- F₇FeHf [P2₁/m, No. 11]: DFT (r2SCAN) net magnetic moment 0.00 μB/atom
- GeO₈SiSn₂ [Pm, No. 6], under biaxial strain of +1.5% in the (001) plane: DFT-PBEsol calculated band gap 1.31 eV
- CTaTiV [R3m, No. 160]: DFT-PBE volume 13.9 Å³/atom
- AlBN₂ [P3m1, No. 156]: GLLB-SC hole mass (harmonic mean over directions) 0.831 m_e